Calculated properties

## TaHfW2 (Fm-3m)
HSEsol results
average DOS within approximately ±0.2 eV of the Fermi level: 0.887 states/eV per atom
avg. Fermi velocity v_F: 7.031 10⁵ m/s

## pyrochlore V2Lu2O7 (#227), pressure: 4 GPa
DFT-HSE06 results
magnetization M: 0.18 μB/atom
observed: V2Lu2O7 (pyrochlore, Fd-3m) at ambient pressure: saturation moment per atom = 0.169 μB (4.2 K)

## C16H8F4I2N2O2 (P-1)
DFT (LDA) results
directionally averaged hole effective mass (harmonic mean): 1.540 m_0

## TaW3 (Immm), -1.5% biaxial strain in the (100) plane
DFT-r2SCAN results
distance from tungsten to the furthest atom in its first coordination sphere: 2.780 Å
lattice strain perpendicular to the (100) planes: 1.165 %